First-principles data

crystal  space group  system  theory  remark  result  experiment
anatase-type tin dioxide  -  +1.2% isotropic strain within the (001) plane  DFT (PBEsol)  doubtful  hole effective mass (harmonic mean over directions) 2.832 m₀  -
magnesium indium aluminum oxide (MgInAlO4)  R3m, No. 160  -  HSE06 hybrid DFT  -  calculated band gap 4.3 eV  -
sodium bromide  Fm-3m, No. 225  with the lattice vectors of NaCl  DFT (PBE)  -  calculated minimum direct energy gap 4.763 eV  unstrained NaBr (rock-salt, Fm-3m): band gap 7.5 eV (approximate)
Ge3Si3N8  Pm  -  GLLB-SC  -  electron effective mass 0.36 m₀  -